DFT results

crystal	system	functional	effective coordination number of Sm	average length of bonds to Sm [Å]	effective coordination number of Hf	average length of bonds to Hf [Å]	effective coordination number of O	average length of bonds to O [Å]
Sm-doped polar orthorhombic HfO2 (Pca2₁) with Sm on 12.5% of cation sites and charge-compensating vacancies on 3.12% of O sites	stress-free, one quasi-random Hf28Sm4O62 cell	r2SCAN+rVV10	6.8	2.339	6.5	2.125	3.3	2.139